First-principles data

compound & symmetry & method & remark & result \\
\hline
Hf$_{3}$P$_{2}$S$_{3}$ & #189 & SevenNet-l3i5 (machine-learned potential) & doubtful: the cell is unstable against strain in DFT & elastic constant C11 219.6 GPa; elastic constant C12 105.7 GPa; elastic constant C13 46.45 GPa; elastic constant C33 134.6 GPa; elastic constant C44 -519.5 GPa \\
SnCuSb$_{2}$ & #160 & PET-OMat-S (machine-learned potential) & - & bulk modulus 44 GPa \\